First-principles data

DFT (r2SCAN) gives RaBe2As2 (space group I4/mmm) a mass per unit volume of 6.31 g cm⁻³, an energy above the convex hull of competing phases of -62 meV atom⁻¹ and a cohesive energy per atom of 3.67 eV/atom.

DFT (r2SCAN) gives NiPd2Si6 (space group P-3m1) a mass per unit volume of 5.41 g cm⁻³, an energy above the convex hull of competing phases of 153 meV atom⁻¹, a cohesive energy per atom of 4.73 eV/atom and a DOS at the Fermi level of 0.29 per eV per atom.